r²SCAN on HSE06 geometries run on BN (F-43m), O on N's site next to Si on B's site, charge +1, spin 1/2, about Cs symmetry, nucleus: B with 4 N at 1.55 to 1.57 Å, 2.39 Å from the atom with the most spin, mean of 2 alike (remark: this charge is never the stable one; in a test radical the isotropic part was over 25% off the all-electron value) finished: isotropic ¹¹B hyperfine coupling a = 18.5 MHz, axial ¹¹B hyperfine coupling b (A∥ = a + 2b) = 1.99 MHz